First-principles data

| crystal | system | theory | E$_a$,rev (from separately adsorbed products) [eV] |
|---|---|---|---|
| SiH$_4$* + Cl* → SiH$_3$* + HCl* over Ru(0001) at an Cl precoverage of 5.9 per nm² | supercell area of 1.02 nm² | RPBE//rev-vdW-DF2 | 1.17 |